Task: estimate the DFT (r2SCAN) result for Co₂Rh₂NiAg (Amm2).
Answer: computed band gap 0.00 eV

Task: estimate the DFT-PBEsol result for Al₄GaAs₅ (I-4).
Answer: computed band gap 1.34 eV

Q: What does rev-vdW-DF2 give for Sc2CI2 (R-3m) (started as C2/m)?
A: The computed band gap is 0.00 eV.

Task: estimate the optB88-vdW result for Hg₂Zn₅Se₂Te₅ (R3m).
Answer: computed band gap 0.00 eV

Task: estimate the hybrid DFT (HSE06) result for CsCrTe₂ (R3m) (+1% equibiaxial strain in (0001)).
Answer: computed band gap 0.96 eV

Task: estimate the SOGGA result for Ti₆In₂N (P-3m1) (at a pressure of 1.5 GPa).
Answer: computed band gap 0.00 eV

Task: estimate the HSE06+D3 result for C₄H₈N₂O₂Se (P-1) (-3% [010] uniaxial strain).
Answer: computed band gap 3.32 eV

Q: What does DFT (r2SCAN) give for Cu₂FeAlO₄ (P-3m1) (remark: doubtful: the run may have ended in a false, metastable or unconverged electronic or spin state)?
A: The computed band gap is 0.00 eV.

Q: What does hybrid DFT (HSE06) give for LaCu₃O₄ (Pm-3n)?
A: The computed band gap is 0.00 eV.

Q: What does B3LYP give for KAlSe2 (I4/mcm) (+1.2% biaxial strain in the (001) plane)?
A: The computed band gap is 4.29 eV.

Task: estimate the PBEsol+D3 result for ilmenite-type zinc metasilicate (R-3).
Answer: computed band gap 3.98 eV

Task: estimate the hybrid DFT (HSE06) result for Co₂AgCu (I-4m2).
Answer: computed band gap 0.00 eV

Q: What does hybrid DFT (HSE06) give for PbHg₃S₃Te (R3m) (constrained to the PbCd₃S₃Te lattice)?
A: The computed band gap is 0.53 eV.

Q: What does r2SCANh give for C₆H₆AlIO₂ (P-1) (at a pressure of 1 GPa)?
A: The computed band gap is 3.83 eV.

Task: estimate the hybrid DFT (HSE06) result for Pb₃Ti₂O₅F₄ (I4/mmm).
Answer: computed band gap 3.05 eV

Task: estimate the WC result for MgLa₂CrO₆ (R-3) (+0.8% equibiaxial strain in (0001)).
Answer: computed band gap 0.00 eV